First-principles data

At the DFT (r2SCAN) level, Ag4Ru4O13 (P2/c) shows a formation energy per atom of -0.73 eV/atom.
At the G0W0@r2SCAN (with r2SCAN's spin-orbit coupling added) level, orthorhombic LiSnAsTe (I2_12_12_1, #24) shows a calculated minimum direct band gap (G0W0+SOC) of 1.63 eV and a calculated G₀W₀+SOC gap difference Eg(direct) − Eg(fundamental) of 0.00 eV.
According to DFT (r2SCAN), monoclinic Al14P8Te9 (P2_1, #4) has a net magnetic moment μ of 0.00 μB per atom.
At the hybrid DFT (HSE06) level, orthorhombic Na4MgWN4 (I222, #23) shows a calculated electronic band gap of 2.90 eV.
At the the study of a defect in HSE06 (with r2SCAN+rVV10's lattice and size correction) level, a sulfur-site vacancy (VS) in monoclinic Na2TiS3 (C2/m, #12) shows a distance of the deepest V_S transition level from the closest band edge in HSE06 of 0.83 eV.
According to r2SCAN0, cubic Ba26YPO26 (Fm-3m, #225) has a formation energy per atom of -2.71 eV/atom.
According to hybrid DFT (HSE06), rhombohedral CaMn(BO3)2 (R-3c, #167) has a calculated direct gap Eg^dir of 3.95 eV.
At the DFT (r2SCAN) level, trigonal Ta4InGaSnC2 (P3m1, #156) shows a calculated electronic band gap of 0.00 eV.
At the DFT (PBEsol) level, the (0001) facet of trigonal Zr3Si2C2 (P-3m1, #164) shows a surface energy σ of 1.72 J m⁻².
According to DFT (r2SCAN), the (102) facet of tetragonal CuMg2InS4 (I-42m, #121) has a surface energy σ of 0.64 J m⁻².
According to DFT (r2SCAN), the (100) surface of Cu2W4O13 (P-1) has a surface energy σ of 0.39 J m⁻².
At the the study of doping limits (r2SCAN, against HSE06's band edges) level, orthorhombic barium metaniobate (C222_1, #20) shows a p-type dopability limit above the valence band edge of 2.24 eV.